Simulation summary

r²SCAN run on InP in P63mc, slip by 1/3[-1-123] on (11-22), between atomic planes 1.33 Å apart (remark: not checked against measurements) finished: unstable stacking-fault energy, relaxed only along the normal = 1602 mJ/m², position of the unstable stacking fault as a fraction of the slip vector (normal relaxation only) = 0.75, theoretical shear strength from the maximum slope of the γ-surface slip path, with relaxation only perpendicular to the slip plane = 13.94 GPa
rev-vdW-DF2 run on reaction AlCpI* → AlI* + (Cp)* on Al/Sc-terminated Al3Sc(111) finished: aluminum-carbon distance in the activated complex (bond being broken) = 2.23 Å, imaginary frequency of the transition state (magnitude, rigid slab) = 58 cm^-1, zero-point energy correction to the forward activation energy = -0.03 eV
ωB97M-V/SMD//B3LYP-D4 with no outer waters run on [Co(C2H4O7P2)(H2O)3]⁻(aq), octahedral, quintet, ligand bound by 1 alcohol O and 2 phosphoryl O, protonated at phosphoryl O; ligand, in any protonation state: 1-hydroxyethane-1,1-diphosphonate (remark: a ligand is largely a radical, so the oxidation state is only formal) finished: Wiberg bond order from Co to the ligand's phosphoryl O = 0.19, Wiberg bond order from Co to the ligand's alcohol O = 0.18, smallest Co–O(water) Wiberg bond index (WBI) = 0.14, maximum Co–OH₂ Wiberg bond index = 0.15
RPBE ΔSCF on r²SCAN+rVV10 geometries run on NiAl(110) (clean surface), N atom (bonded to H and 2 C, and to Al of the surface) of intact adsorbed HNEt2, surface coverage 1.08 nm⁻² (remark: not checked against measurements) finished: core-level N 1s binding-energy shift (relative to N bonded to H and 2 C in gaseous HNEt2, after adding the adsorbate-free surface's work function) = 0.21 eV
PBE0-D3(BJ)//ωB97X-D3(BJ) run on gaseous Mg(OAc)2, name: bis(acetato)magnesium (remark: not checked against measurements) finished: first vertical ionization energy = 10.38 eV, adiabatic ionization energy (AIE) including structural rearrangement of the cation = 9.79 eV
r²SCAN on HSE06 geometries run on α-quartz SiO2, (N(O) + H(i)) complex, charge +1, spin 1/2, about C1 symmetry, nucleus: O with 2 Si at 1.59 to 1.63 Å, 2.64 Å from the atom with the most spin finished: e²qQ/h for ¹⁷O = -4.71 MHz, spin-up minus spin-down electron count in the atom's Voronoi cell = 0.043 electrons
LAK on r²SCAN geometries run on amorphous Ga-Zn oxide (Ga:Zn = 1:5), Zn atom (neighbours O at 1.91, 1.93 and 1.93 Å; nearest metal Zn at 2.95 Å; 1.92 Å from the defect) at an O vacancy (charge +1; the missing O was bonded to 4 Zn; nearest metals Zn at 1.7 Å, Zn at 1.9 Å, Zn at 2.1 Å, Zn at 2.5 Å and Zn at 3.4 Å) (remark: not checked against measurements; a learned potential made the glass; the isotropic part lacks core polarization; this form is never the stable one in HSE06) finished: isotropic ⁶⁷Zn hyperfine coupling constant = 15.4 MHz, ⁶⁷Zn hyperfine tensor eigenvalue closest to zero = 10.6 MHz, intermediate-magnitude principal component of the zinc-67 hyperfine interaction = 10.9 MHz, principal value of A(⁶⁷Zn) with the largest magnitude = 24.8 MHz
r²SCAN ΔSCF run on amorphous oxide with a metal composition of In:Ga:Zn = 2:1:1, Ga atom (neighbours O at 1.82, 1.88 and 1.88 Å; H at 1.64 Å; nearest metal Zn at 3.06 Å; 1.64 Å from the defect) at an O vacancy holding one H (charge +1; as H on metal; the missing O was bonded to 1 In, 1 Ga and 1 Zn; nearest metals Ga at 1.7 Å, Zn at 2.1 Å, In at 2.1 Å, In at 3.6 Å and In at 3.8 Å) (remark: not checked against measurements; a learned potential made the glass; without the cell's charged background, about 0.2 eV higher per unit of positive charge) finished: Ga 2p XPS binding energy shift vs. the mean over Ga atoms in the defect-free film = 0.19 eV
harmonic transition-state theory on RPBE//rev-vdW-DF2 run on the reaction Al(N(CH3)2)2* + TiCl4* → Al(N(CH3)2)2Cl* + TiCl3* on Al-terminated γ-TiAl(110) (remark: may include the slab's own magnetism; the program warned about an electronic state; close to its periodic image, so may depend on the cell's size; a lower minimum lies just before the saddle) finished: log10 of the forward rate constant in s⁻¹ at 200 °C, per site at unit coverages = 7.1, log10 of the forward rate constant in s⁻¹ at 300 °C, per site at unit coverages = 8.1, log10 of the forward rate constant in s⁻¹ at 400 °C, per site at unit coverages = 8.9
harmonic transition-state theory on rev-vdW-DF2 run on AlH(CH3)F* → AlHF* + CH3* on Al/Rh-terminated RhAl(110) (remark: this method missed its lab check on barriers) finished: log10(k_f/s⁻¹) at 200 °C = 4.7, log10(k_f/s⁻¹) at 300 °C = 6.1, log10(k_f/s⁻¹) at 400 °C = 7.1, log10 γ at 300 °C, γ = reaction probability per gas-surface collision = 0.0
HSE06 on r²SCAN geometries run on amorphous In-Ga oxide (In:Ga = 3:1), Ga atom (bonded to 4 O at 1.80 to 1.90 Å), defect-free, quenched sample 3 (remark: such values missed their lab check; a learned potential made the glass) finished: ⁷¹Ga C_Q = 21.2 MHz
optB88-vdW//rev-vdW-DF2 run on CH3CH2CHC adsorbed on Ru/Si-terminated CsCl-type RuSi(110) (remark: the same calculation in rev-vdW-DF2 missed its lab check) finished: formation energy ΔE_f with respect to gaseous CH4 and H2 = 3.17 eV
optB88-vdW//rev-vdW-DF2 run on EtCp adsorbed on Al/Co-terminated CoAl(110) (remark: the same calculation in rev-vdW-DF2 missed its lab check) finished: formation energy ΔE_f with respect to gaseous CH4 and H2 = 5.67 eV
DD-RSH-CAM run on cubic SrTiO3 in Pm-3m, no. 221, point defect Hf(Sr) finished: 0–0 transition energy for hole capture starting from charge state +1 = 3.87 eV, Franck–Condon shift for hole capture at charge +1 = 1.03 eV, mean phonon energy of the q → q + 1 hole-capture transition with q = +1 = 93 meV, lower limit of the Huang-Rhys parameter for hole capture at q = +1 = 11.1, classical barrier for nonradiative hole capture in charge state +1 = 1.96 eV, photoluminescence peak energy for radiative recombination of a valence-band hole with the defect in charge state +1 = 2.84 eV
PBEsol run on single Cu adatom on a 1.5% biaxially stretched Cu(110) surface (remark: the same calculation in r2SCAN+rVV10 missed its lab check on metal adatoms) finished: E_ads (vs. isolated atom, negative = bound) = -3.714 eV
CCSD(T)//ωB97X-D3(BJ) run on F-atom loss on electron ionization of gaseous C2F3I (products: CF2CI⁺ + F + 2 e⁻), parent molecule: trifluoroiodoethylene finished: thermochemical reaction threshold ΔE(0 K) = 13.67 eV